Computed values

rVV10 gives Fe3Au8 [C2/m] (without spin polarization) (remark: doubtful: it includes the strain energy of another functional's geometry) a relative energy vs. the run started from ferromagnetic order of 1069 meV per Fe atom.
vdW-DF2 predicts that Fe5Sn [C2/m] (without spin polarization) (remark: doubtful: it includes the strain energy of another functional's geometry) has a relative energy vs. the run started from ferromagnetic order of 330.7 meV per Fe atom.
HSE06 hybrid DFT gives Sc2FeZn4Ge2 [I4/mmm] (spins alternating (110) planes) (remark: doubtful: it includes the strain energy of another functional's geometry) a relative energy vs. the run started from ferromagnetic order of 125.9 meV per Fe atom.
r2SCAN meta-GGA gives Fe8Al2Si [C2/m] (without spin polarization) (remark: doubtful: it includes the strain energy of another functional's geometry) a relative energy vs. the run started from ferromagnetic order of 594.0 meV per Fe atom.
SCAN gives SrZrFe4Ge4 [C2/m] (without spin polarization) (remark: doubtful: it includes the strain energy of another functional's geometry) a relative energy vs. the run started from ferromagnetic order of 567.1 meV per Fe atom.
RPA@PBEsol predicts that YFe2Al2 [I4/mmm] (without spin polarization) (remark: doubtful: it includes the strain energy of another functional's geometry) has a relative energy vs. the run started from ferromagnetic order of 39.62 meV per Fe atom.
BLYP predicts that YbFe2Ge2 [I4/mmm] (spins alternating (110) planes) (remark: doubtful: it includes the strain energy of another functional's geometry) has a relative energy vs. the run started from ferromagnetic order of -7.69 meV per Fe atom.
HSE06 hybrid DFT predicts that FePd3Pt5 [Imm2] (spins antiparallel between neighbouring (001) planes) (remark: doubtful) has a relative energy vs. the run started from ferromagnetic order of 217.8 meV per Fe atom.
MS2 predicts that Fe8Al3 [R-3m] (without spin polarization) (remark: doubtful: it includes the strain energy of another functional's geometry) has a relative energy vs. the run started from ferromagnetic order of 417.7 meV per Fe atom.
SOGGA gives MgFeCl6 [R-3] (spins antiparallel between neighbouring (0001) planes) (remark: doubtful: it includes the strain energy of another functional's geometry) a relative energy vs. the run started from ferromagnetic order of -0.72 meV per Fe atom.
MS0 predicts that FeS6F2 [P-1] (spins antiparallel between neighbouring (001) planes) (remark: doubtful: it includes the strain energy of another functional's geometry) has a relative energy vs. the run started from ferromagnetic order of -1.06 meV per Fe atom.
r2SCAN-L predicts that Ta2WFe [P4/mmm] (spins alternating (100) planes) (remark: doubtful: it includes the strain energy of another functional's geometry) has a relative energy vs. the run started from ferromagnetic order of 62.23 meV per Fe atom.
r2SCAN meta-GGA gives PtPd3Fe4 [I4/mmm] (spins antiparallel between neighbouring (100) planes) (remark: doubtful: it includes the strain energy of another functional's geometry) a relative energy vs. the run started from ferromagnetic order of 335.4 meV per Fe atom.
WC gives Fe2ZnAl [I4/mmm] (without spin polarization) (remark: doubtful: it includes the strain energy of another functional's geometry) a relative energy vs. the run started from ferromagnetic order of 353.9 meV per Fe atom.
DFT-LDA gives NaFe2BiO6 [R3] (without spin polarization) (remark: doubtful: it includes the strain energy of another functional's geometry) a relative energy vs. the run started from ferromagnetic order of 350.4 meV per Fe atom.
RPA@PBEsol gives Fe3N2 [I4/mmm] (without spin polarization) (remark: doubtful: it includes the strain energy of another functional's geometry) a relative energy vs. the run started from ferromagnetic order of 292.4 meV per Fe atom.
DFT (PBEsol) predicts that Ta3Nb4Fe [P4/mmm] (spins alternating (001) planes) (remark: doubtful: differences from other cells or methods may come from unequal k-meshes, smearings or other settings) has a relative energy vs. the run started from ferromagnetic order of -3.63 meV per Fe atom.
vdW-DF-C09 gives FeHgO [C2/m] (spins antiparallel between neighbouring (010) planes) (remark: doubtful: it includes the strain energy of another functional's geometry) a relative energy vs. the run started from ferromagnetic order of 11.53 meV per Fe atom.
r2SCAN meta-GGA gives Fe2Pd6Au [Fmmm] (no spin) (remark: doubtful: it includes the strain energy of another functional's geometry) a relative energy vs. the run started from ferromagnetic order of 2060 meV per Fe atom.
WC predicts that BaSr2FeO5 [Immm] (spins alternating (110) planes) (remark: doubtful: it includes the strain energy of another functional's geometry) has a relative energy vs. the run started from ferromagnetic order of 191.5 meV per Fe atom.
r2SCAN meta-GGA predicts that FeSn2 [Fddd] (spins alternating (001) planes) (remark: doubtful: it includes the strain energy of another functional's geometry) has a relative energy vs. the run started from ferromagnetic order of 53.42 meV per Fe atom.
optB86b-vdW predicts that Y3Fe2B2N3 [I4/mmm] (no spin) (remark: doubtful: it includes the strain energy of another functional's geometry) has a relative energy vs. the run started from ferromagnetic order of 118.6 meV per Fe atom.
r2SCAN meta-GGA gives Sr2FeAsO6 [I4/m] (spins antiparallel between neighbouring (001) planes) (remark: doubtful: it includes the strain energy of another functional's geometry) a relative energy vs. the run started from ferromagnetic order of -81.09 meV per Fe atom.
rMS-RPBEl gives FePt2 [I4_1/amd] (spins antiparallel between neighbouring (110) planes) (remark: doubtful: it includes the strain energy of another functional's geometry) a relative energy vs. the run started from ferromagnetic order of 140.3 meV per Fe atom.